Calculated properties

a-Si3N4 surface bearing 4.3 NH2 groups and 4.3 NH groups per nm², reaction C3H7Cl2Si* + H2 → C3H8Cl2Si + H* at a full inhibitor layer of trichloro(propyl)silane (bound by Si(nPr)Cl3 + H* → SiC3H7Cl2* + HCl; 2.6 per nm²), 1.16 nm² cell, gas at 10 Pa
functional: transition-state theory on rev-vdW-DF2//r²SCAN+rVV10
remark: r2SCAN+rVV10 missed its lab check on layers' densities and losses; a higher saddle may lie on the way; its edge-sharing tetrahedra may be unusually reactive; one patch of a glass that a learned potential made; the slab has a lower form
Arrhenius activation energy of the surface reaction starting from the adsorbed state at 250 °C: 1.97 eV
decadic logarithm of the rate coefficient in s⁻¹ for reaction out of the adsorbed state at 250 °C: -9.0
log10 of the backward rate constant (s⁻¹) at 250 °C: -0.3
log10 γ (γ = reaction probability per collision) at 250 °C: -22.0

a-SiO2 (4.1 OH/nm²), reaction O-[C6H12BO2]* + MoO2Cl2 → O-MoOCl2(O[C6H12BO2])* at a full inhibitor layer of pinacolborane (bound by HBpin + H* → BC6H12O2* + H2; 2.8 per nm²), 1.45 nm² cell, gas at 10 Pa
functional: transition-state theory on ωB97M-V//r²SCAN+rVV10
remark: not checked against measurements; an unconfirmed saddle; one patch of a glass that a learned potential made; the reference layer relaxed to a lower form; the slab has a lower form; with estimated vibrations
Arrhenius activation energy of the surface reaction starting from the adsorbed state at 400 °C: 1.18 eV
decadic logarithm of the rate coefficient in s⁻¹ for reaction out of the adsorbed state at 400 °C: 3.5
log10 of the backward rate constant (s⁻¹) at 400 °C: 7.3
log10 of the site-normalised forward rate (s⁻¹) at 400 °C, reverse step neglected: -6.0

bare Cu(111), reaction HfCp(NMe2)3 → C11H22HfN3* + H* (by C-H scission; HfCp(NMe2)3 = (cyclopentadienyl)tris(dimethylamido)hafnium) at a full inhibitor layer of 1-hexyne (bound by BuCCH → C6H9* + ½ H2; 6.1 per nm²), 1.48 nm² cell, gas at 10 Pa
functional: transition-state theory on r²SCAN+rVV10
remark: not checked against measurements; a surface atom is drawn up, over an unknown barrier; from a constrained structure, not a true saddle; with estimated vibrations
Arrhenius activation energy of the surface reaction starting from the adsorbed state at 250 °C: 4.66 eV
log10 of the attempt frequency for reaction from the adsorbed state in s⁻¹ at 250 °C: 12.7
decadic logarithm of the rate coefficient in s⁻¹ for reaction out of the adsorbed state at 250 °C: -32.1
log10 γ (γ = reaction probability per collision) at 250 °C: -47.7

clean (0001) surface of ruthenium, reaction HfI4 → HfI4* (between the inhibitors) at a full inhibitor layer of ethanol (bound by EtOH → C2H5O* + ½ H2; 5.7 per nm²), less one molecule per cell,, 1.57 nm² cell, gas at 10 Pa
functional: transition-state theory on optB88-vdW//r²SCAN+rVV10
remark: not checked against measurements; from a constrained structure, not a true saddle; the inhibitors move aside, over an unknown barrier; the top may be a constrained point on the way into the layer; with estimated vibrations
Arrhenius activation energy of the surface reaction starting from the adsorbed state at 250 °C: 0.00 eV
decadic logarithm of the rate coefficient in s⁻¹ for reaction out of the adsorbed state at 250 °C: 12.0
log10 of the backward rate constant (s⁻¹) at 250 °C: -10.1
log10 γ (γ = reaction probability per collision) at 250 °C: -1.0

a-HfO2 (6.7 OH/nm²), reaction [C6H5S]* + HfCl4 → Cl* + [C6H5S]HfCl3 at a full inhibitor layer of benzenethiol (bound by PhSH + OH* → C6H5S* + H2O; 4.2 per nm²), less one molecule per cell,, 1.19 nm² cell, gas at 10 Pa
functional: transition-state theory on r²SCAN+rVV10
remark: not checked against measurements; from a constrained structure, not a true saddle; one patch of a glass that a learned potential made; the products lie above the transition state; with estimated vibrations
Arrhenius activation energy of the surface reaction starting from the adsorbed state at 250 °C: 0.69 eV
log10 of the attempt frequency for reaction from the adsorbed state in s⁻¹ at 250 °C: 13.1
decadic logarithm of the rate coefficient in s⁻¹ for reaction out of the adsorbed state at 250 °C: 6.5
log10 γ (γ = reaction probability per collision) at 250 °C: -0.5

clean (110) surface of tungsten, reaction HfCp(NMe2)3 → C11H22HfN3* + H* (by C-H scission; HfCp(NMe2)3 = (cyclopentadienyl)tris(dimethylamido)hafnium) at a full inhibitor layer of trichloro(propyl)silane (bound by Si(nPr)Cl3 → SiC3H7* + 3 Cl*; 1.3 per nm²), 1.48 nm² cell, gas at 10 Pa
functional: transition-state theory on optB88-vdW//r²SCAN+rVV10
remark: not checked against measurements; the inhibitors move aside, over an unknown barrier; with estimated vibrations
Arrhenius activation energy of the surface reaction starting from the adsorbed state at 250 °C: 0.65 eV
decadic logarithm of the rate coefficient in s⁻¹ for reaction out of the adsorbed state at 250 °C: 6.8
log10 of the backward rate constant (s⁻¹) at 250 °C: 3.7
log10 γ (γ = reaction probability per collision) at 250 °C: -5.5

a-Al2O3 (7.2 OH/nm²), reaction [C5H7O2]* + Mo(C6H6)2 → [C5H7O2]Mo(C6H6)* + C6H6 at a full inhibitor layer of acetylacetone (enol) (bound by Hacac + OH* → C5H7O2* + H2O; 3.6 per nm²), 1.11 nm² cell, gas at 10 Pa
functional: transition-state theory on r²SCAN+rVV10
remark: not checked against measurements; from a constrained structure, not a true saddle; one patch of a glass that a learned potential made; the slab has a lower form; the top may be a constrained point on the way into the layer; the true top may be higher; with estimated vibrations
Arrhenius activation energy of the surface reaction starting from the adsorbed state at 250 °C: 1.95 eV
log10 of the attempt frequency for reaction from the adsorbed state in s⁻¹ at 250 °C: 13.5
decadic logarithm of the rate coefficient in s⁻¹ for reaction out of the adsorbed state at 250 °C: -5.3